Calculated properties

Crystal, System, Functional, Remark, Infrared intensity per cell for polarization perpendicular to the surface [km/mol]
alpha-cristobalite SiO2 (101) surface carrying 4.9 × 10¹⁴ single silanols/cm², "band of the Hf-O stretch of OH bonded to Hf (mixed with the bend of OH bonded to Hf; the 2nd highest in wavenumber of 3 such; one mode per cell) at the reacting site before the step Hf-O-H* + ZnEt2 → Hf-O-ZnEt* + C2H6 (earlier: HfCl4 binds at O-H and loses Cl as HCl, then H2O replaces the grafted group's Cl with OH, releasing HCl (three times)), cell covering 1.6 square nanometres", r²SCAN+rVV10, "not checked against measurements; less sure, as it couples to atoms that were held", 1.0